Computed values

Co(C6H6NO6)(H2O)2⁻ (aq), distorted octahedral, quartet, ligand bound by 1 amine N and 3 carboxyl O; ligand, in any protonation state: nitrilotriacetate / ωB97M-V/SMD//B3LYP-D4 with no outer waters / lowest Co–O(carboxyl) Wiberg bond index: 0.19 / highest Co–O(carboxyl) Wiberg bond order: 0.20 / Wiberg bond index between Co and the amine N of the ligand: 0.16 / minimum Co–water Wiberg bond order: 0.10 / maximum Co–OH₂ Wiberg bond index: 0.15